| Crystal | Case | Functional | Remark | O-Si bond distance [Å] | d(O–Cu_ads) [Å] |
|---|---|---|---|---|---|
| silanol-terminated SiO2 (α-cristobalite, (101) face) with 4.9 single ≡Si–OH sites per nm² | surface O atom (bonded to Si, and to Cu of the adsorbate; 0.2 Å below the adsorbate-free surface's top heavy atom) beside the adsorbed product of the step O-H* + Cu(acac)2 → O-Cu(acac)* + Hacac, coverage 0.61 per nm² | r2SCAN+rVV10 | the product may have lower forms | 1.59 | 1.79 |